First-principles data

Formula & Space group & System & Theory & Remark & Result \\
\hline
scandium interstitial in amorphous Si$_{3}$N$_{4}$ & - & charge state q = 0, lowest-energy site per supercell, averaged over supercells & HSE06 on r²SCAN geometries & not checked against measurements; a learned potential made the glass; the guest binds to a flaw of the glass in some cells; charge or spin leaves the guest in some cells; the glass settled further in some cells & E$_{sol}$ vs. isolated Sc atom -4.96 eV \\
additional Ca atom in F-doped silica glass (SiOF) with 7% F & - & charge state q = 0, lowest-energy site per supercell, averaged over supercells & HSE06 on r²SCAN geometries & not checked against measurements; the glass is a bond-switching model & E$_{sol}$ vs. isolated Ca atom -1.99 eV \\
SiO$_{2}$ (amorphous, low density) & - & one Cl2 molecule, lowest-energy site in one cell, centered 3.52 Å from the nearest atom of the pristine glass, shortest contact Cl–O 2.91 Å & r²SCAN+rVV10 & not checked against measurements; the glass is a bond-switching model & ΔE$_{sol}$ (free gas → dissolved state, negative if exothermic) -0.52 eV; zero-point correction to the dissolution energy 0.02 eV \\
cubic TiN (titanium(III) nitride) & Fm$\bar{3}$m & Ar$_{i}$, most stable site, Ar takes a site of N and pushes that atom out, Ar next to 6 N and 6 Ti, host N displaced off the lattice sites, Ar taken from Ar gas & r²SCAN & not checked against measurements; the small cell strains the interstitial, raising its energy & heat of solution without zero-point correction 14.78 eV; ZPE-corrected solution energy 14.84 eV \\
amorphous organosilica (SiCOH) with a quarter of its siloxane linkages replaced by Si-CH$_{2}$-Si (represented by Si$_{32}$C$_{16}$O$_{48}$H$_{32}$) & - & one H2O molecule, lowest-energy site in one cell, centered 2.22 Å from the nearest atom of the pristine glass, shortest contact H–O 1.92 Å & r²SCAN+rVV10 & not checked against measurements; the glass is a bond-switching model & ΔE$_{sol}$ (free gas → dissolved state, negative if exothermic) -0.57 eV; zero-point correction to the dissolution energy 0.09 eV \\
CuAl2 & I4/mcm & Ge on Al's site, rich limits set by the pure elements or spontaneous vacancies, ignoring other compounds & PBEsol on r²SCAN geometries & not checked against measurements & solution energy of Ge under Cu-rich conditions, relative to bulk Ge 0.01 eV; solution energy of Ge under Al-rich conditions, relative to bulk Ge 0.27 eV \\
tetragonal Ti$_{2}$N (dititanium nitride) & P4$_{2}$/mnm & V_N–O complex, O uptake from H$_{2}$O with H$_{2}$ evolution, at a site bordered by 6 Ti, counting the cost of creating the vacancy by moving one N to its elemental phase & r²SCAN+rVV10 on rescaled r²SCAN geometries & not checked against measurements & heat of solution without zero-point correction 1.01 eV; energy of solution corrected for zero-point vibrations using r2SCAN frequencies 0.79 eV \\
an extra K atom in amorphous SiOₓ with x = 1.5 & - & charge +1, Fermi level at mid-gap, mean over cells' lowest sites & r²SCAN & not checked against measurements; the glass is a bond-switching model & solution energy referenced to bulk K -1.65 eV; E$_{sol}$ vs. isolated K atom -2.49 eV \\
cubic NiAl (nickel monoaluminide) & Pm$\bar{3}$m & V_Ni–Br complex, Br coordinated by 8 Al and 6 Ni, vacancy formation energy included, Br from HBr releasing H$_{2}$, removed Ni referenced to elemental Ni & PBEsol on rescaled r²SCAN geometries & not checked against measurements & heat of solution without zero-point correction 4.83 eV; energy of solution corrected for zero-point vibrations using r2SCAN frequencies 4.83 eV \\
B/P co-doped amorphous silica (3 B and 2 P per 14 Si, Si$_{28}$B$_{6}$P$_{4}$O$_{75}$ supercell) & - & one triplet O2 molecule, site of lowest insertion energy in one supercell, nearest atom of the unperturbed glass 3.11 Å from its center, tightest contact O–O 3.05 Å & r²SCAN+rVV10 & not checked against measurements; the glass is a bond-switching model; the search can miss sites where the gas takes an electron or reacts & ΔE$_{sol}$ (free gas → dissolved state, negative if exothermic) -0.29 eV; zero-point correction to the dissolution energy 0.02 eV \\
interstitial Zn impurity in hydrogenated silicon carbonitride dielectric (amorphous SiCN:H, [H] = 39 at.%) & - & charge state q = 0, lowest-energy site per supercell, averaged over supercells & r²SCAN & not checked against measurements; the glass is a bond-switching model & solution energy referenced to bulk Zn 0.72 eV; E$_{sol}$ vs. isolated Zn atom -0.76 eV \\
orthorhombic TiSi$_{2}$ (titanium disilicide) & Fddd & Pd$_{Si}$, chemical-potential range limited by precipitation of the pure elements or by vacancies forming spontaneously, without other compounds as competing phases & PBEsol on r²SCAN geometries & not checked against measurements & solution energy of Pd under Ti-rich conditions, relative to bulk Pd 0.29 eV; solution energy of Pd under Si-rich conditions, relative to bulk Pd 1.30 eV \\
C$_{96}$H$_{54}$ model of a-C:H at 36 at% H & - & one triplet O2 molecule, lowest-energy site in one cell, centered 2.17 Å from the nearest atom of the pristine glass, shortest contact O–H 2.18 Å & r²SCAN+rVV10 & not checked against measurements; the glass is a bond-switching model; the search can miss sites where the gas takes an electron or reacts & ΔE$_{sol}$ (free gas → dissolved state, negative if exothermic) -0.06 eV; zero-point correction to the dissolution energy 0.03 eV \\
amorphous SiOCN with 11% H (modelled as Si40O40N18C10H14) & - & one HF molecule, at one cell's lowest site, centred 2.15 Å from the nearest atom of the undisturbed glass, closest contact H to O 1.58 Å & rev-vdW-DF2 on r²SCAN+rVV10 geometries & not checked against measurements; the glass is a bond-switching model; for the intact gas, which may also react with the glass & ΔE$_{sol}$ (free gas → dissolved state, negative if exothermic) -0.59 eV \\
porous OSG (SiCOH) with CH3/Si = 2/3 (Si$_{27}$C$_{18}$O$_{45}$H$_{54}$ cell) & - & one Ne atom, lowest-energy site in one cell, centered 2.82 Å from the nearest atom of the pristine glass, shortest contact Ne–H 2.83 Å & r²SCAN+rVV10 & not checked against measurements; the glass is a bond-switching model & ΔE$_{sol}$ (free gas → dissolved state, negative if exothermic) -0.14 eV; zero-point correction to the dissolution energy 0.01 eV \\
tetragonal Nb$_{4}$N$_{3}$ & I4/mmm & Co$_{N}$, lowest-energy inequivalent site, rich limits bounded by the elemental phases or spontaneous vacancy formation, competing compounds not considered & RPBE on r²SCAN geometries & not checked against measurements & solution energy of Co under Nb-rich conditions, relative to bulk Co 2.57 eV; solution energy of Co under N-rich conditions, relative to bulk Co 4.39 eV \\